SrBaNF [R3m] | PBE | computed electronic band gap 1.56 eV
ordered Ga₀.₅Al₀.₅N [Pmn2₁], biaxial ε_∥ = -0.8%, (001) plane | SevenNet-0+D3(BJ) (machine-learned potential) | mean atomic volume 10.8 Å³ per atom
Li₂Mg [Fd3̄m], biaxial ε_∥ = -1%, (001) plane | MEAM (force field) (remark: without LO-TO splitting) | ω_max(Γ) 419 1/cm
CaCu5-type lanthanum pentanickel, biaxial ε_∥ = -1%, (0001) plane | CHGNet 0.3.0 (machine-learned potential) | energy difference ΔE with respect to the unstrained lattice 1.778 meV per atom | direction-averaged in-plane stress σ_ip (positive for tension) -2.143 GPa
RbCs₂AsBr₆ [Fm3̄m] | r2SCAN | mean atomic volume 40.2 Å³ per atom
In₂S₃ (indium(III) sulfide) [Cc] | r2SCAN | directional harmonic mean hole mass ⟨1/m_h*⟩⁻¹ 0.805 m_e
cubic double perovskite BYNO | PBEsol (remark: doubtful) | directional harmonic mean hole mass ⟨1/m_h*⟩⁻¹ 1.394 m_e
AsGaN₂ [P3m1], in the InGaN₂ lattice | PBEsol | wavenumber of the lowest-lying optical phonon at the Brillouin zone centre (negative if imaginary) 90.90 1/cm
Sc2O3 [P-3m1] | PBE | D_calc 4.062 g/cm3 | nearest-neighbor distance averaged over all atoms 2.116 angstrom | unit cell dimension a 3.390 angstrom | cell parameter along the c axis 5.666 angstrom | mean bond length between the Sc site and its 7 nearest neighbours 2.232 angstrom [experiment: Sc2O3 (body-centred cubic, Ia-3): density = 3.864 g/cm³]
Fe₂MoB₄ [Immm], -0.5% uniaxial deformation along [010] | PBEsol | computed electronic band gap 0.00 eV
ordered MgSn₀.₅Ge₀.₅O₃ [R3] | PBE0@PBE | computed minimum direct band gap 5.431 eV
CoEu₃O₄ [Pm3̄m] | MACE-MPA-0 (machine-learned potential) | shear modulus (VRH average) 62.26 GPa | polycrystalline Young's modulus (Hill) 154.1 GPa | stiffness matrix element C11 204.5 GPa | stiffness matrix element C12 44.57 GPa | stiffness matrix element C44 52.62 GPa | ν_H 0.238